Computed values

| Crystal | Space group | System | Theory | Remark | Result |
|---|---|---|---|---|---|
| corundum (alumina) | - | Bi replacing Al, charge-neutral | PBEsol | - | on-site spring constant k_min of bismuth in the most compliant direction 16.9 eV/Å²; on-site IFC of Bi (intermediate axis) 30.3 eV/Å²; on-site spring constant k_max of bismuth in the direction of greatest stiffness 30.3 eV/Å² |
| 2H-WSe2 | P63/mmc | Cu on W's site | DD-RSH-CAM | less sure for a partly filled d or f shell; this method missed its lab check | acceptor ionization energy (0/−) 0.52 eV; (0/−) defect level below the bottom of the conduction band 0.98 eV; (−/2−) defect level above the top of the valence band 1.12 eV; (−/2−) defect level below the bottom of the conduction band 0.39 eV |
| I on S's site in free-standing monolayer 2H-MoS2 | - | - | r2SCAN+rVV10 | such values missed their lab check | (+/0) defect level above the top of the valence band 1.07 eV; donor ionization energy (+/0) 0.69 eV; defect level ε(+1/0) with respect to the vacuum level -5.09 eV; acceptor ionization energy (0/−) 1.93 eV; (0/−) defect level below the bottom of the conduction band -0.16 eV; defect level ε(0/-1) with respect to the vacuum level -4.23 eV |
| N2 adsorbed on Al-terminated γ-TiAl(110) | - | - | RPBE//rev-vdW-DF2 | the same calculation in rev-vdW-DF2 missed its lab check | adsorption energy, with more negative values meaning stronger binding -0.26 eV; energy of formation from NH3(g) and H2(g) 1.35 eV |